Calculated properties

Na6PdP2 (space group R-3m) by r2SCAN meta-GGA → formation energy per atom -0.5 eV atom⁻¹
calcite CaCO3 (space group R-3c) by r2SCAN meta-GGA → r2SCAN-calculated gap in the absence of spin-orbit effects 5.80 eV
Cs2Cu2ZrS4 (space group C222) by r²SCAN+rVV10 → EFG Vzz (Cs) -5.32 ×10²¹ V/m², electric field gradient asymmetry η at the cesium nucleus 0.02, Cs quadrupolar coupling magnitude 0.441 MHz, highest pure quadrupole resonance frequency of cesium 0.095 MHz, EFG Vzz (Zr) 6.35 ×10²¹ V/m², electric field gradient asymmetry η at the zirconium nucleus 0.04
C11H15ClN2O3S (space group P-1) by r²SCAN+rVV10 → electron effective mass me* (16° off the b-axis) 2.2 m₀, conduction-band effective mass 16° off the bc-plane normal 11 m₀, electron effective mass at 2° from c* 35 m₀
ZrTi3Bi2 (space group C2/m) by r2SCAN meta-GGA → Ti–Ti nearest-neighbor distance 2.79 Å, nearest-neighbour Ti–Bi distance 2.91 Å, nearest-neighbour Zr–Bi distance 3.02 Å
FeTiV4O12 (space group C2) by r²SCAN+U → elastic constant C46 -2.9 GPa
Tm(OH)2Cl (space group Pnma) by r²SCAN+rVV10 → nearest-neighbour O–H distance 0.97 Å, nearest-neighbour Tm–O distance 2.27 Å, nearest-neighbour H–Cl distance 2.44 Å
RbAgScCl5 (space group C2/c) by r²SCAN+rVV10 → hole effective mass at 10° from the normal to the bc plane 2.0 m₀, m*h,b 2.9 m₀, effective mass of holes at 10° to the c-axis 4.0 m₀
Am2Zr2O7 pyrochlore by r2SCAN meta-GGA → formation energy per atom -3.5 eV atom⁻¹
Zr2Pd2CuAuIn2 (space group P-4m2) by r2SCAN meta-GGA → width of the hyperbolic region 0.00 eV, mean imaginary dielectric constant ε₂ due to interband transitions at wavelengths of 800 to 2500 nm 25
Tl2SrPbO6 (space group R3) by r²SCAN shifted to the HSE06 gap → long-wavelength refractive index 2.39, high-frequency dielectric constant ε∞ 5.73, RI at 589 nm 2.64, birefringence in the long-wavelength limit 0.069, refractive-index anisotropy at 589 nm 0.132, energy at which direct absorption first reaches 1 per micrometre 1.59 eV
Sc2RuGe (space group P4/mmm) by r2SCAN meta-GGA → EFG Vzz (Sc) -3.19 ×10²¹ V/m², electric field gradient asymmetry η at the scandium nucleus 0.57, Sc quadrupolar coupling magnitude 16.9 MHz, highest pure quadrupole resonance frequency of scandium 3.51 MHz, EFG Vzz (Ru) -1.23 ×10²¹ V/m², electric field gradient asymmetry η at the ruthenium nucleus 0.00